First-principles data

crystal & case & method & remark & C_Q (e²qQ/h) of ¹¹⁵In [MHz] & quadrupolar asymmetry parameter η_Q \\
\hline
amorphous In-Ga mixed oxide with a molar In-to-Ga ratio of 2:1 & In atom (bonded to 5 O at 2.05 to 2.41 Å), quenched, defect-free, sample ID 5 & DFT (r2SCAN) & such values missed their lab check, which had only other elements; a learned potential made the glass & 310 & 0.24 \\
amorphous In-Zn mixed oxide with a molar In-to-Zn ratio of 2:1 & In atom (bonded to 5 O; 3.41 Å from the defect) at an O vacancy holding one H (charge +1; as H on metal; the missing O was bonded to 1 In and 2 Zn; nearest metals Zn at 1.9 Å, In at 1.9 Å, Zn at 2.4 Å, In at 3.4 Å and In at 3.5 Å) & DFT (r2SCAN) & such values missed their lab check, which had only other elements; a learned potential made the glass & 164 & 0.57 \\
amorphous In-Zn mixed oxide with a molar In-to-Zn ratio of 5:1 & In atom (bonded to 5 O; to 6 O without the defect; 2.45 Å from the defect) at an O vacancy (charge +2; the missing O was bonded to 2 In and 1 Zn; nearest metals Zn at 2.3 Å, In at 2.3 Å, In at 2.5 Å, Zn at 3.0 Å and Zn at 3.1 Å) & DFT (r2SCAN) & such values missed their lab check, which had only other elements; a learned potential made the glass; the sign means little, as η is near 1 & -256 & 0.92 \\
amorphous In-Ga-Zn oxide (In:Ga:Zn = 2:3:1) & In atom (bonded to 6 O; 3.55 Å from the defect) at interstitial H (charge -1; as a hydroxyl; nearest metals Ga at 2.5 Å, In at 2.7 Å, Ga at 2.9 Å, In at 2.9 Å and Ga at 3.1 Å) & DFT (r2SCAN) & such values missed their lab check, which had only other elements; a learned potential made the glass; metals trap two of the electrons, and in HSE06 such forms are almost never as stable as charge +1 & -310 & 0.54 \\